HSE06 gives the hydrogen-magnesium pair (H<sub>i</sub>–Mg<sub>Hf</sub>) in m-HfO<sub>2</sub> (total magnetic moment 1 μB for q = 0 and 0 μB for q = -1) (remark: one charge is never the lowest (negative U); such barriers missed their lab check, and real ones can be far lower) a classical activation energy for electron capture at charge 0, from the CC diagram of 1.54 eV.
r²SCAN gives the vacancy-magnesium pair (V<sub>O</sub>–Mg<sub>Hf</sub>) in ordered Hf<sub>0.5</sub>Zr<sub>0.5</sub>O<sub>2</sub> (#7) (O site, 2 Hf + 1 Zr neighbours at a mean 2.11 Å, net moment 0 μB at charge +2 and 1 μB at charge +1) (remark: one charge is never the lowest (negative U); one vibration describes it poorly; the host also self-traps holes; such barriers missed their lab check, and real ones can be far lower) a classical hole capture barrier at charge +1 from the configuration coordinate diagram of 0.80 eV.
r²SCAN gives chlorine replacing carbon in zinc-blende CSi (total magnetic moment 0 μB for q = +3 and 1 μB for q = +2) (remark: from an extrapolated curve; such barriers missed their lab check, and real ones can be far lower) a classical activation energy for electron capture at charge +3, from the CC diagram of 0.80 eV.